## amorphous Si3N4 with 4.3 NH2 and 4.3 NH per nm², tetrakis(dimethylamido)hafnium adsorbed on a full inhibitor layer of butylamine (bound by BuNH2 → C4H11N*; 1.7 per nm²), 1.16 nm² cell, gas at 10 Pa
transition-state theory on HSE06-D3(BJ)//r2SCAN+rVV10 results
remark: not checked against measurements; one patch of a glass that a learned potential made; the reference layer relaxed to a lower form; the slab has a lower form; with estimated vibrations
log10 θ$_{mol}$,eq (fractional, non-reactive) at 250 °C: -8.7

## methylated amorphous SiO2 (a model of SiOCH), with 2.8 Si-CH3 and 1.4 OH per nm², dicarbonyl(cyclopentadienyl)(ethyl)ruthenium adsorbed on a full inhibitor layer of bis(dimethylamino)dimethylsilane (bound by SiMe2(NMe2)2 + H* → SiC4H12N* + C2H7N; 0.7 per nm²), 1.45 nm² cell, gas at 10 Pa
transition-state theory on HSE06-D3(BJ)//r2SCAN+rVV10 results
remark: not checked against measurements; one patch of a glass that a learned potential made; the slab may have a lower form; with estimated vibrations
log10 θ$_{mol}$,eq (fractional, non-reactive) at 250 °C: -7.9

## amorphous Al2O3 with 7.2 OH per nm², tetraisopropoxohafnium adsorbed, 2.22 nm² cell, gas at 10 Pa
transition-state theory on optB88-vdW//r2SCAN+rVV10 results
remark: not checked against measurements; includes a surface proton's move; one patch of a glass that a learned potential made; the slab has a lower form
log10 θ$_{mol}$,eq (fractional, non-reactive) at 250 °C: 0.0

## bare Ru(0001), HfCl4 adsorbed on a full inhibitor layer of butanoic acid (bound by nPrCOOH → C4H7O2* + ½ H2; 6.3 per nm²), 1.57 nm² cell, gas at 10 Pa
transition-state theory on optB88-vdW//r2SCAN+rVV10 results
remark: not checked against measurements; with estimated vibrations
log10 θ$_{mol}$,eq (fractional, non-reactive) at 250 °C: -9.1

## TiN (100), bare, bis(ethylcyclopentadienyl)ruthenium adsorbed on a full inhibitor layer of dichlorodimethylsilane (bound by SiMe2Cl2 → SiC2H6Cl* + Cl*; 1.7 per nm²), less one molecule per cell,, 1.78 nm² periodic slab, gas held at 10 Pa
transition-state theory on rev-vdW-DF2//r2SCAN+rVV10 results
remark: not checked against measurements; with estimated vibrations
log10 θ$_{mol}$,eq (fractional, non-reactive) at 250 °C: -3.6

## bare (110) face of tungsten, tetrakis(dimethylamido)hafnium adsorbed on a full inhibitor layer of benzotriazole (bound by benzotriazole → C6H5N3*; 2.0 per nm²), less one molecule per cell,, 1.48 nm² periodic slab, gas held at 10 Pa
transition-state theory on optB88-vdW//r2SCAN+rVV10 results
remark: not checked against measurements; with estimated vibrations
log10 θ$_{mol}$,eq (fractional, non-reactive) at 250 °C: -1.3

## bare (111) face of copper, HCOOH adsorbed, 0.88 nm² periodic slab, gas held at 10 Pa
transition-state theory on rev-vdW-DF2//r2SCAN+rVV10 results
remark: this method missed its lab check on desorption
log10 θ$_{mol}$,eq (fractional, non-reactive) at 250 °C: -8.3

## Si(100)-(2×1) with two H per dimer, one on each dimer atom, (cyclopentadienyl)tris(dimethylamido)hafnium adsorbed, 1.18 nm² periodic slab, gas held at 10 Pa
transition-state theory on ωB97M-V//r2SCAN+rVV10 results
remark: not checked against measurements
log10 θ$_{mol}$,eq (fractional, non-reactive) at 250 °C: -8.1

## amorphous HfO2 with 6.7 OH per nm², H2O adsorbed on a full inhibitor layer of methanesulfonic acid (bound by MeSO3H + OH* → CH3SO3* + H2O; 4.2 per nm²), 1.19 nm² cell, gas at 10 Pa
transition-state theory on HSE06-D3(BJ)//r2SCAN+rVV10 results
remark: r2SCAN+rVV10 missed its lab check on layers' densities and losses; one patch of a glass that a learned potential made
log10 θ$_{mol}$,eq (fractional, non-reactive) at 250 °C: -4.6